First-principles data

Within r2SCAN+rVV10, silver mercury aluminum telluride (AgHg<sub>2</sub>AlTe<sub>4</sub>) (Pc) is found to have a density of 6.71 g/cm³, a signed distance to the hull of all other phases (positive above) of 6 meV atom⁻¹ and a cohesive energy E<sub>c</sub> of 2.58 eV atom⁻¹.

Within r²SCAN, GaAl<sub>2</sub>BO<sub>6</sub> (Pna2<sub>1</sub>) is found to have a mean atomic volume of 8.6 Å³ per atom.

Within Boltzmann equation in PET-MAD, on a structure that the potential relaxed and DFT didn't, KGa5SnP6 (P3m1) (temperature: 300) is found to have a mean lattice thermal conductivity κ<sub>L</sub> at 300 K (BTE, machine learning potential) of 14.76 W/mK, a MLIP-BTE lattice thermal conductivity κ<sub>L</sub> in the best-conducting direction at 300 K of 20.05 W/mK, a lattice thermal conductivity along the least conductive direction at 300 K (BTE, machine-learned potential) of 4.16 W/mK, a ratio of κ<sub>L</sub> along the most conductive direction to that along the least conductive at 300 K (Boltzmann transport, ML interatomic potential) of 4.82, a κ<sub>L</sub>,avg (300 K, isotopically pure, BTE, MLIP) of 15.74 W/mK and an average phonon linewidth as a percentage of frequency at 300 K from a BTE calculation with a machine learning potential (MLP) of 0.61 %.

Within PBE0, BaSr<sub>7</sub>Ga<sub>4</sub>Nb<sub>4</sub>O<sub>24</sub> (P-43m) is found to have a calculated VBM–CBM gap of 5.71 eV.

Within r²SCAN, TaSiAs (P4/nmm) is found to have a density of 9.78 g/cm³, a signed distance to the hull of all other phases (positive above) of -50 meV atom⁻¹, a cohesive energy E<sub>c</sub> of 5.68 eV atom⁻¹ and a density of states at the Fermi level of 0.24 per eV per atom.

Within r²SCAN, intermetallic CsAu<sub>3</sub>In<sub>6</sub> (R-3m) is found to have a net spin moment of 0.00 μB per atom.

TbMgB<sub>5</sub>O<sub>10</sub> (P2<sub>1</sub>/c) was studied in r²SCAN, where its ΔH<sub>f</sub> equals -2.91 eV atom⁻¹.

Within AMSET without the carriers' screening of phonons (r2SCAN's bands fitted to HSE06's, with spin-orbit coupling), copper cadmium oxide (Cu<sub>2</sub>CdO<sub>4</sub>) (I4<sub>1</sub>/a) (temperature: 900, bands: hse06, carriers: electrons, doping: 19) is found to have an AMSET thermopower at n = 10¹⁹ cm⁻³ and T = 900 K of -510 μV/K, a maximum n-type power factor at 900 K (AMSET) of 14.5 μW/(cm K²), a peak n-type thermoelectric power factor S²σ at 900 K along the most favorable axis, from AMSET of 15.6 μW/(cm K²), an n-type power factor anisotropy at 900 K (AMSET, best-axis peak over worst-axis value at the same doping) of 1.3 and a peak dimensionless figure of merit for electron carriers at 900 K with an assumed phonon thermal conductivity κ<sub>ph</sub> of 0.87.

MgNiP<sub>2</sub>O<sub>7</sub> (C2) was studied in r2SCAN+U, with HSE06's ε∞, where its highest piezoelectric coupling k² for thickness-longitudinal vibration equals 0.3 %, its piezoelectric voltage coefficient g<sub>33</sub> along the direction of its maximum equals 33.4 mV m/N, its max. harvester FoM e<sub>31</sub>,f²/ε equals 2.9 GPa and its maximum thickness-shear mode (TSM) coupling k² equals 2.2 %.

Within HSE, KNbO2 (P63/mmc) is found to have a ΔH<sub>f</sub> of -2.15 eV atom⁻¹.

NiAs-type scandium monotelluride was studied in r2SCAN+rVV10, where its B<sub>0</sub> equals 70 GPa.

MgCdZn<sub>2</sub>Si<sub>3</sub>As<sub>6</sub>S (P1) was studied in r2SCANh, where its mean atomic volume equals 22.4 Å³ per atom.

Within r²SCAN, the (001) face of zirconium tantalum nitride (ZrTa<sub>2</sub>N) (P4/nmm) is found to have a specific surface energy of 1.90 J/m^2.

Within r²SCAN, the (001) face of Bi<sub>8</sub>SiF<sub>6</sub> (I4mm) (remark: perhaps lowered by a distortion) is found to have a specific surface energy of 0.15 J/m^2.

Within HSE, NdDyBiO<sub>4</sub>Cl (P4mm) is found to have a density of 7.31 g/cm³ and a signed distance to the hull of all other phases (positive above) of 40 meV atom⁻¹.

Within r2SCAN+D4, gallium orthovanadate (C222<sub>1</sub>) is found to have a ΔH<sub>f</sub> of -2.31 eV atom⁻¹.

Within r2SCAN+rVV10, Y<sub>2</sub>AsSe (P4/mmm) is found to have a mean atomic volume of 24.0 Å³ per atom.

The (210) face of intermetallic TaMn (Pm-3m) (no spin) was studied in GGA-PBEsol, where its specific surface energy equals 3.63 J/m^2.

Within r²SCAN, Li16Cu32GaGe3Si12 (I4mm) is found to have a rigidity modulus of 51 GPa and a Young's modulus (Y) of 133 GPa.

Zr<sub>5</sub>C<sub>4</sub>O (R-3m) was studied in r²SCAN, where its net spin moment equals 0.00 μB per atom.

Within GGA-PBEsol, lithium dysprosium silicide (LiDy<sub>2</sub>Si<sub>2</sub>) (P4/mbm) (remark: 4f moments left out) is found to have a net spin moment of 0.00 μB per atom.

The (100) face of barium aluminum germanide (BaAlGe<sub>3</sub>) (I4mm) was studied in GGA-PBEsol, where its work function φ equals 3.48 eV.

Within r2SCAN, harmonic, TlPbZrTaO<sub>6</sub> (Aem2) (element: Zr) is found to have a softest optical mode frequency at the Γ point (r2SCAN, negative for an unstable mode) of 17 cm^-1, a max. phonon frequency at q = 0 (r2SCAN, without NAC) of 847 cm^-1, a lowest phonon frequency at cell-doubling wave vectors from r2SCAN (negative values denote imaginary modes) of 19 cm^-1, a most negative vibrational frequency with the r2SCAN meta-GGA (0 if all frequencies are real) of 0 cm^-1, a highest lattice vibrational frequency from the r2SCAN meta-GGA of 847 cm^-1 and a r²SCAN mean phonon frequency of 277 cm^-1.

lead tin oxide (PbSn<sub>9</sub>O<sub>20</sub>) (P2/m) was studied in r2SCAN+rVV10, where its density equals 7.25 g/cm³, its signed distance to the hull of all other phases (positive above) equals 6 meV atom⁻¹ and its cohesive energy E<sub>c</sub> equals 4.90 eV atom⁻¹.